Computed values

## Hf2AgCd (space group P4mm), +1.5% biaxial strain in the (001) plane
PW91 results
density of states within about 0.2 eV of the Fermi energy: 0.336 states/eV per atom
avg. Fermi velocity vF: 5.344 10⁵ m/s
strain energy: 2.756 meV/atom
half-trace of the in-plane stress tensor (compression negative): 1.328 GPa

## CuAu-I-type MnPt, ε_biax = +1% in the (110) plane
DFT-r2SCAN results
remark: not the ground state
density of states within about 0.2 eV of the Fermi energy: 0.266 states/eV per atom
avg. Fermi velocity vF: 9.206 10⁵ m/s
electron spin polarization in an energy window around EF: -8.85 %
largest local magnetic moment (spin contribution): 4.024 Bohr magnetons
measured: unstrained MnPt (tetragonal, P4/mmm): ordered moment = 4.3 μB (for Mn, 290 K)

## Ge2SbScTe2 (space group P4mm)
DFT-PBE results
density of states within about 0.2 eV of the Fermi energy: 0.549 states/eV per atom

## AsHgK2 (space group P63/mmc)
DFT-PBEsol results
density of states within about 0.2 eV of the Fermi energy: 0.656 states/eV per atom